Computed values

formula & system & theory & remark & result \\
\hline
Mg_Ga substitutional defect near the Al$_{2}$O$_{3}$/GaN(0001) interface & 3.5 Å into the GaN from its (0001) gallium-face interface with Al$_{2}$O$_{3}$ (interface 1) & TASK & one site in one model; one charge is only metastable; the same calculation in HSE06 missed its lab check & transition level above valence band of GaN (0/-1) -0.16 eV \\
Mg on Ga's site near the interface of SiO2 on the polar faces of GaN & 3.5 Å into the GaN from interface 1, the Ga face, (0001), of GaN against SiO2 & HISS & one site in one model; the same calculation in HSE06 missed its lab check & transition level above valence band of GaN (0/-1) 0.35 eV \\
V_Ga near the Al$_{2}$SiO$_{5}$/GaN(0001) interface & d = 6.1 Å from interface 1 into GaN, (0001) Ga-face of GaN abutting Al$_{2}$SiO$_{5}$, NN: 4 N & HSE06 & one site in one model; a metastable level; a broken-symmetry spin state; this method missed its lab check & transition level above valence band of GaN (+1/0) 0.76 eV; transition level below conduction band of GaN (+1/0) 2.45 eV; transition level above valence band of amorphous Al2SiO5 (+1/0) 1.55 eV; transition level below conduction band of amorphous Al2SiO5 (+1/0) 4.17 eV \\
an N vacancy with added 2 H near the interface of Si3N4 on the polar faces of GaN & 1.5 Å into the amorphous Si3N4 from interface 1, the Ga face, (0001), of GaN against Si3N4 & r2SCAN & one site in one model; a metastable level in HSE06; the glass itself may hold the carrier; its rebonding leaves an atom further out short of a bond; the same calculation in HSE06 missed its lab check & transition level above valence band of GaN (0/-1) 1.69 eV \\
an N vacancy near the interface of HfO2 on GaN(0001) & 1.5 Å into the GaN from interface 1, the Ga face, (0001), of GaN against HfO2, at a site bonded to 4 Ga & HSE06 & one site in one model; a metastable level; this method missed its lab check & transition level above valence band of GaN (0/-1) 2.64 eV; transition level below conduction band of GaN (0/-1) 0.57 eV; transition level above valence band of amorphous HfO2 (0/-1) 3.71 eV; transition level below conduction band of amorphous HfO2 (0/-1) 1.85 eV \\
Ga vacancy (V_Ga) near the heterojunction of pseudomorphic Al$_{0.5}$Ga$_{0.5}$N with GaN(0001) & d = 1.0 Å from interface 1 into GaN, (0001) Ga-face of GaN abutting Al$_{0.5}$Ga$_{0.5}$N, NN: 4 N & HSE06 & one site in one model; a metastable level; a broken-symmetry spin state; this method missed its lab check & transition level above valence band of GaN (+1/0) 0.66 eV; transition level below conduction band of GaN (+1/0) 2.55 eV; transition level above valence band of Al0.5Ga0.5N (+1/0) 1.03 eV; transition level below conduction band of Al0.5Ga0.5N (+1/0) 3.12 eV \\